First-principles data

crystal & space group & system & theory & remark & result \\
\hline
zinc-blende BP & F-43m & W on B's site, neutral, 1 unpaired electron, 1e20 defects/cm³ & HSE06 (partly with r²SCAN force constants) + T-matrix and Boltzmann transport & the same calculation in r2SCAN missed its lab check; leaves out scattering by the defect's spin or reorientation; rough, as its electronic state depends on the k-points; the force constants are rough & κ$_{L}$ (300 K, boundary MFP 20 nm) 25.6 W/(m·K); κ$_{L}$ (300 K, boundary MFP 100 nm) 52.0 W/(m·K); κ$_{L}$ (300 K, boundary MFP 1000 nm) 75.6 W/(m·K) \\
4H-SiC & P6$_{3}$mc & $\mathrm{Fe_{C}}$ defect, 4H polytype, quasi-cubic (k) C site, charge +1, 1 unpaired electron, Fe relaxed off the site, like an interstitial beside a vacancy, no free-carrier scattering, averaged over directions & PBEsol (partly with r²SCAN force constants) + T-matrix and Boltzmann transport & the same calculation in r2SCAN missed its lab check on dopants that give free carriers; the defect's scattering is probably a little low; leaves out scattering by the defect's spin or reorientation; may not be converged in the phonon mesh; from a small supercell, whose images affect the defect strongly & lattice thermal conductivity κ$_{L}$ (300 K, 1e17 defects/cm³) 420 W/(m·K); κ$_{L}$ at 300 K with 1 × 10¹⁸ defects/cm³ 386 W/(m·K); κ$_{ph}$ (T = 300 K, n$_{def}$ = 1 × 10¹⁹ cm⁻³) 268 W/(m·K); lattice contribution to the thermal conductivity at 300 K with 1 × 10²⁰ defects per cm³ 120 W/(m·K) \\
zinc-blende GaSb & - & $\mathrm{Ta_{Ga}}$ defect, neutral, 2 unpaired electrons, 1e20 defects/cm³ & PBEsol (partly with r²SCAN force constants) + T-matrix and Boltzmann transport & the same calculation in r2SCAN missed its lab check; leaves out scattering by the defect's spin or reorientation; the host's gap nearly or wholly closes in this functional; sensitive to a small gap between the defect's levels & κ$_{L}$ (300 K, boundary MFP 20 nm) 3.09 W/(m·K); κ$_{L}$ (300 K, boundary MFP 100 nm) 5.62 W/(m·K); κ$_{L}$ (300 K, boundary MFP 1000 nm) 9.41 W/(m·K) \\
beta-Ga2O3 & C2/m & Be on Ga's site, tetrahedral Ga site, charge +1, no free-carrier scattering, 1e20 defects/cm³, axes b < c < a & PBEsol (partly with r²SCAN force constants) + T-matrix and Boltzmann transport & the same calculation in r2SCAN missed its lab check on dopants that give free carriers; the defect's scattering is probably a little low & lattice thermal conductivity along the a axis at 300 K 9.92 W/(m·K); κ$_{L}$ along b at 300 K 16.0 W/(m·K); phonon thermal conductivity normal to the (001) plane at 300 K 13.1 W/(m·K) \\
ZnInGaO4 & R3m & Be on Ga's site, ordered model, charge +1, no free-carrier scattering, 1e20 defects/cm³ & HSE06 (partly with r²SCAN force constants) + T-matrix and Boltzmann transport & the same calculation in r2SCAN missed its lab check on dopants that give free carriers; the defect's scattering is probably a little low; the real, disordered material conducts heat much less well & κ$_{L}$ (⊥ c, 300 K) 20.5 W/(m·K); κ$_{L}$ ∥ c at 300 K 14.3 W/(m·K) \\
C & Fd-3m & interstitial Ar, neutral & PBEsol (partly with r²SCAN force constants) + T-matrix and Boltzmann transport & the same calculation in r2SCAN missed its lab check; rough, as it's largely extrapolated to long waves; from a small supercell, whose images affect the defect strongly & κ$_{ph}$ (T = 300 K, n$_{def}$ = 1 × 10²¹ cm⁻³) 206 W/(m·K) \\
wurtzite GaN & - & $\mathrm{La_{Ga}}$ defect, charge +1, 1 unpaired electron, no free-carrier scattering, 1e20 defects/cm³ & PBEsol (partly with r²SCAN force constants) + T-matrix and Boltzmann transport & the same calculation in r2SCAN missed its lab check on dopants that give free carriers; the defect's scattering is probably a little low; leaves out scattering by the defect's spin or reorientation; rough, as its electronic state depends on the k-points; sensitive to a small gap between the defect's levels & κ$_{L}$ (⊥ c, 300 K) 71.8 W/(m·K); κ$_{L}$ ∥ c at 300 K 70.9 W/(m·K) \\
rutile SnO$_{2}$ & - & $\mathrm{Ga_{Sn}}$ defect, charge +1, no free-carrier scattering, 1e20 defects/cm³, averaged over directions & r²SCAN + T-matrix and Boltzmann transport & this method missed its lab check on dopants that give free carriers & phonon thermal conductivity at 300 K with the defect's mass mismatch but unchanged force constants 44.0 W/(m·K) \\